| compound | system | functional | remark | ¹⁷O NMR quadrupolar coupling parameter C_Q [MHz] |
|---|---|---|---|---|
| a-InGaZnO4 cooled at a rate of 3 × 10¹² K/s | O atom (bonded to 2 In and 2 Ga at 1.91 to 2.43 Å), defect-free, quenched sample 4 | r2SCAN with semicore states | such values missed their lab check; a learned potential made the glass; the sign means little, as η is near 1 | 2.67 |